B interstitial at the (112)[1-10] symmetric tilt GB in C11b WSi2 (one solute atom per 0.82 nm²) was studied in RPBE (remark: not checked against measurements), where its ground-state-site segregation energy from an interstitial site in bulk WSi2 (negative if energetically favourable) equals -1.88 eV.